We ran binary-encounter-Bethe (BEB) theory on G0W0 levels//ωB97X-D3(BJ) on gaseous SF4Cl (name: chlorotetrafluorosulfur) (remark: this method missed its lab check) and found that its peak total electron-impact ionization cross section is 10.5 Å².